According to r2SCAN, the point defect O_N in ScZrN [P3m1] (1 in 9) has a lattice constant a of 3.248 Å, a lattice constant c of 5.330 Å, a mean distance from the doped site to its 6 nearest neighbours of 2.269 Å and a change in volume per atom of -0.403 %.